DFT results

Cu₂HgSnTe₄ (I4̄2m), Mn_Sn defect, 1 in 4 by N12 => net spin magnetization integrated over the cell 2.999 μ_B, largest atomic spin magnetic moment 3.288 μ_B
Mn<sub>2</sub>FeCo (Pmm2, orthorhombic) by DFT-PBEsol => DOS near E<sub>F</sub> (about ±0.4 eV) 1.194 states/eV per atom
NiAg2Al5 (R3m), Au substituting for Ag (next to 6 Ag and 6 Al), 1 in 8 by DFT-r2SCAN => substitution energy E<sub>sub</sub> -0.51 eV
MgPdAg<sub>4</sub>Au<sub>2</sub> (Fmmm, orthorhombic) by DFT-r2SCAN => DOS near E<sub>F</sub> (about ±0.4 eV) 0.315 states/eV per atom, excess enthalpy over a mechanical mixture of I4/mmm MgPdAu<sub>6</sub> and I4/mmm MgPdAg<sub>6</sub> -1.995 meV/atom
Au<sub>2</sub>In<sub>3</sub>Sb (P-4m2, tetragonal) by PET-MAD-S 1.6 (machine-learned potential) => incompressibility 63 GPa
NbV<sub>3</sub>S<sub>12</sub> (P1, triclinic) by vdW-DF2 (remark: doubtful: it includes the strain energy of another functional's geometry) => excess enthalpy over a mechanical mixture of P-1 NbS<sub>3</sub> and P-1 VS<sub>3</sub> 11.13 meV/atom
Au<sub>2</sub>Ga<sub>2</sub>Sb (P6<sub>3</sub>/mmc, hexagonal), neutral antimony antisite on the gold site, simulation box of 30 atoms by WC => DOS near E<sub>F</sub> (about ±0.4 eV) 0.348 states/eV per atom
P2S3 (Pmn21), sheet, 4 layers by HSE06+D3 => computed bandgap energy 3.42 eV
(010)-oriented LuBiO<sub>4</sub> surface (C2/c, monoclinic), 16.4-Å-thick slab by HSEsol+SOC => conduction band minimum below the vacuum level 6.02 eV
LaRhAsO (P4/nmm, tetragonal), neutral arsenic vacancy, 32-atom cell, chemical potentials of the pure elements by PET-OMat-S (machine-learned potential) => E<sub>form</sub> 1.86 eV
Hf3Ti2C5 (C2/m), Ag substituting for Ti, 1 in 6 by OFR2 (remark: doubtful: it includes the strain energy of another functional's geometry) => substitution energy E<sub>sub</sub> 6.82 eV
CsAgPbF<sub>6</sub> (P312, trigonal) by DFT-HSE06 => cell parameter a 6.242 Å, cell length c 6.187 Å